| compound | case | functional | remark | result |
|---|---|---|---|---|
| clean Si(001)-(2×1) with a top layer of P | reaction 2 P (top layer) → P2(g) + a dimer vacancy (desorption of a group V dimer) at the two atoms of one dimer (bare P and bare P), surface supercell of 2.36 nm² | RPBE//r²SCAN+rVV10 | not checked against measurements; for the first to leave a perfect terrace | ΔE_rxn (separated products) 5.02 eV |
| α-cristobalite SiO2(101) with 4.9 single silanols per nm² | reaction O-Hf(NEt2)3* → O-HfH(NEt2)2* + EtN=CHMe (β-hydride elimination; following O-H* + Hf(NEt2)4 → O-Hf(NEt2)3* + HNEt2; the grafted Hf is bonded to one O and one OH of the surface), 1.63 nm² cell | r²SCAN+rVV10 | not checked against measurements; other bonds change too | reaction energy with products still adsorbed 1.70 eV |
| SiCl(CH3)2* → SiClCH3* + CH3* on Ni(111) | - | rev-vdW-DF2 | not checked against measurements | ΔE_rxn (species adsorbed separately) -0.07 eV |
| the reaction WH2* → WH* + H* on W(110) | - | optB88-vdW//rev-vdW-DF2 | this method puts whole depositions too far uphill | ΔE_rxn (species adsorbed separately) 0.29 eV |
| Si(110) surface with its remaining dangling bonds terminated by H | reaction SiH2Cl* → SiH* + HCl(g) (elimination from an adsorbed fragment; the group's Cl leaves with one of its own H atoms) at two bonded surface atoms (Ge-SiH2Cl and Ge-H), surface supercell of 1.25 nm² | r²SCAN+rVV10 | not checked against measurements | ΔE_rxn (separated products) 2.98 eV; reaction energy with products still adsorbed 2.69 eV; desorption energy of the volatile product 0.29 eV |
| clean bixbyite In2O3(111) | ligand transfer O* + SOCl2 → O-SOCl* + Cl*, which hands Cl to a top In atom (originally bonded to 5 O), cell area 1.78 nm² | r²SCAN+rVV10 | not checked against measurements; the ligand ends on another atom | energy of the product relative to the separated reactants -2.65 eV; ΔE (separated reactants → product, best site) -2.90 eV |
| clean Ru(0001) surface | reaction [C4H7O]* + Ru(chd)(CO)3 → [C4H7O]Ru(chd)(CO)2* + CO (Ru(chd)(CO)3 = tricarbonyl(1,3-cyclohexadiene)ruthenium) at a full inhibitor layer of butanal (bound by butanal → C4H7O* + ½ H2; 3.8 per nm²), supercell area of 1.57 nm² | rev-vdW-DF2//r²SCAN+rVV10 | not checked against measurements | energy change of reaction from isolated reactants to adsorbed products 1.28 eV; ΔE, separated reactants → separated products 1.29 eV |
| CH2CCHC* → CH2C* + CHC* on Ir(111) | - | rev-vdW-DF2 | not checked against measurements | ΔE_rxn (species adsorbed separately) 0.30 eV |